Simulation summary

crystal; system; theory; remark; result
c-BN:Ge (F-43m) with Ge_N on 1.56% of N sites, 1.3×10²¹ cm⁻³; without spin-orbit coupling, r2SCAN cell size and shape kept as before doping, periodically spaced neutral dopants, local point group 3m; r²SCAN; "not checked against measurements; another form is close in energy, and other methods may prefer it"; dopant scattering potential for holes (rms matrix element times cell volume, between states 0.75 Å⁻¹ apart and 0.30 eV from the band edge) 15 eV Å³
Si3Ge (P-4m2) with B on 1.04% of the Si sites (3.8×10²⁰ cm⁻³); ordered alloy, periodic array of neutral dopants, site beside 4 Si, at the undoped r2SCAN lattice, site symmetry -42m, no spin-orbit coupling; r²SCAN; "not checked against measurements; another form is close in energy, and other methods may prefer it"; dopant scattering potential for holes (rms matrix element times cell volume, between states 0.49 Å⁻¹ apart and 0.25 eV from the band edge) 13 eV Å³